Computed values

Q: What does DFT (r2SCAN) give for FeNiP (I-4m2)?
A: The Drude plasma frequency is 2.59 eV, the root mean square (RMS) electron velocity on the Fermi surface is 2.57 ×10⁵ m/s, the ρ_0 × λ is 20.8 ×10⁻¹⁶ Ω m², the ħω_p,min is 1.63 eV, the maximum plasma frequency is 2.95 eV and the ρλ product along the best axis is 16.2 ×10⁻¹⁶ Ω m².

Task: estimate the r2SCAN+rVV10 result for Cu3HfTe4 (P-43m).
Answer: Drude plasma frequency 2.57 eV, root mean square (RMS) electron velocity on the Fermi surface 3.16 ×10⁵ m/s and ρ_0 × λ 24.4 ×10⁻¹⁶ Ω m²

Task: estimate the DFT (r2SCAN) result for Al2 Ni2 Si1 (Pmmn).
Answer: Drude plasma frequency 5.81 eV, root mean square (RMS) electron velocity on the Fermi surface 7.40 ×10⁵ m/s, ρ_0 × λ 11.4 ×10⁻¹⁶ Ω m², ħω_p,min 4.28 eV, maximum plasma frequency 6.59 eV and ρλ product along the best axis 8.96 ×10⁻¹⁶ Ω m²

Q: What does DFT (r2SCAN) give for CaRhGa6 (P4/mmm)?
A: The Drude plasma frequency is 5.66 eV, the root mean square (RMS) electron velocity on the Fermi surface is 8.92 ×10⁵ m/s, the ρ_0 × λ is 14.3 ×10⁻¹⁶ Ω m², the ħω_p,min is 4.70 eV, the maximum plasma frequency is 6.08 eV and the ρλ product along the best axis is 12.2 ×10⁻¹⁶ Ω m².

Task: estimate the DFT (r2SCAN) result for Hf3Zr3AlBi2 (P-62m).
Answer: Drude plasma frequency 1.48 eV, root mean square (RMS) electron velocity on the Fermi surface 3.24 ×10⁵ m/s, ρ_0 × λ 73.5 ×10⁻¹⁶ Ω m², ħω_p,min 0.92 eV, maximum plasma frequency 2.22 eV and ρλ product along the best axis 32.2 ×10⁻¹⁶ Ω m²

Q: What does DFT (r2SCAN) give for Pt4 Sc7 Y3 (C2/m)?
A: The Drude plasma frequency is 1.62 eV, the root mean square (RMS) electron velocity on the Fermi surface is 1.42 ×10⁵ m/s, the ρ_0 × λ is 29.4 ×10⁻¹⁶ Ω m², the ħω_p,min is 1.44 eV, the maximum plasma frequency is 1.85 eV and the ρλ product along the best axis is 24.1 ×10⁻¹⁶ Ω m².

Q: What does DFT (r2SCAN) give for Ag6 Mg1 Zn5 (Immm)?
A: The Drude plasma frequency is 8.22 eV, the root mean square (RMS) electron velocity on the Fermi surface is 13.1 ×10⁵ m/s, the ρ_0 × λ is 9.86 ×10⁻¹⁶ Ω m², the ħω_p,min is 7.83 eV, the maximum plasma frequency is 8.55 eV and the ρλ product along the best axis is 9.24 ×10⁻¹⁶ Ω m².

Q: What does r2SCAN+rVV10 give for Cu1 Sr1 (P6_3/mmc)?
A: The Drude plasma frequency is 3.93 eV, the root mean square (RMS) electron velocity on the Fermi surface is 6.03 ×10⁵ m/s, the ρ_0 × λ is 20.5 ×10⁻¹⁶ Ω m², the ħω_p,min is 3.83 eV, the maximum plasma frequency is 4.11 eV and the ρλ product along the best axis is 19.5 ×10⁻¹⁶ Ω m².

Task: estimate the DFT (r2SCAN) result for CrRhIr3 (Cm).
Answer: Drude plasma frequency 4.53 eV, root mean square (RMS) electron velocity on the Fermi surface 3.59 ×10⁵ m/s, ρ_0 × λ 9.64 ×10⁻¹⁶ Ω m², ħω_p,min 3.93 eV, maximum plasma frequency 5.22 eV and ρλ product along the best axis 7.82 ×10⁻¹⁶ Ω m²

Task: estimate the DFT (r2SCAN) result for Sc1 Si2 (I4_1/amd).
Answer: Drude plasma frequency 4.81 eV, root mean square (RMS) electron velocity on the Fermi surface 6.03 ×10⁵ m/s, ρ_0 × λ 14.1 ×10⁻¹⁶ Ω m², ħω_p,min 2.58 eV, maximum plasma frequency 5.59 eV and ρλ product along the best axis 10.6 ×10⁻¹⁶ Ω m²

Task: estimate the DFT (r2SCAN) result for Ca3 Rh1 Zn8 (R3m).
Answer: Drude plasma frequency 3.38 eV, root mean square (RMS) electron velocity on the Fermi surface 4.37 ×10⁵ m/s, ρ_0 × λ 20.2 ×10⁻¹⁶ Ω m², ħω_p,min 3.37 eV, maximum plasma frequency 3.42 eV and ρλ product along the best axis 20.2 ×10⁻¹⁶ Ω m²

Q: What does DFT (r2SCAN) give for Ir1 Mn1 Rh4 (Cmmm)?
A: The Drude plasma frequency is 5.57 eV, the root mean square (RMS) electron velocity on the Fermi surface is 4.16 ×10⁵ m/s, the ρ_0 × λ is 7.26 ×10⁻¹⁶ Ω m², the ħω_p,min is 4.47 eV, the maximum plasma frequency is 6.07 eV and the ρλ product along the best axis is 6.33 ×10⁻¹⁶ Ω m².

Task: estimate the DFT (r2SCAN) result for Ag8 Au2 Zn3 (P-1).
Answer: Drude plasma frequency 6.83 eV, root mean square (RMS) electron velocity on the Fermi surface 10.8 ×10⁵ m/s, ρ_0 × λ 11.7 ×10⁻¹⁶ Ω m², ħω_p,min 6.29 eV, maximum plasma frequency 7.52 eV and ρλ product along the best axis 9.90 ×10⁻¹⁶ Ω m²

Task: estimate the DFT (r2SCAN) result for Ca1 Ga1 Rh2 Si1 (P4/nmm).
Answer: Drude plasma frequency 4.51 eV, root mean square (RMS) electron velocity on the Fermi surface 6.39 ×10⁵ m/s, ρ_0 × λ 16.0 ×10⁻¹⁶ Ω m², ħω_p,min 3.94 eV, maximum plasma frequency 4.77 eV and ρλ product along the best axis 13.9 ×10⁻¹⁶ Ω m²

Q: What does DFT (r2SCAN) give for Ba1 Ge1 Pd2 (R-3m)?
A: The Drude plasma frequency is 5.73 eV, the root mean square (RMS) electron velocity on the Fermi surface is 7.47 ×10⁵ m/s, the ρ_0 × λ is 12.2 ×10⁻¹⁶ Ω m², the ħω_p,min is 1.57 eV, the maximum plasma frequency is 6.93 eV and the ρλ product along the best axis is 8.41 ×10⁻¹⁶ Ω m².

Q: What does r2SCAN+rVV10 give for Y5TeSe5 (C2/m)?
A: The Drude plasma frequency is 3.98 eV, the root mean square (RMS) electron velocity on the Fermi surface is 6.88 ×10⁵ m/s, the ρ_0 × λ is 22.3 ×10⁻¹⁶ Ω m², the ħω_p,min is 3.16 eV, the maximum plasma frequency is 4.50 eV and the ρλ product along the best axis is 18.6 ×10⁻¹⁶ Ω m².